We ran r2SCAN meta-GGA on Sr7Ru4O19 (C2/m) (at 300 K) and found that its cubic anharmonic force as a percentage of the harmonic force at classical thermal displacements is 18, its percentage contribution of four-phonon processes to the scattering of heat-carrying phonons is 15 and its percent of lattice heat conduction due to interband phonon tunneling is 34. We ran r2SCAN meta-GGA on Zn3CrN4 (Pmn2_1) (at 600 K) and found that its cubic anharmonic force as a percentage of the harmonic force at classical thermal displacements is 22, its percentage contribution of four-phonon processes to the scattering of heat-carrying phonons is 12 and its percent of lattice heat conduction due to interband phonon tunneling is 3.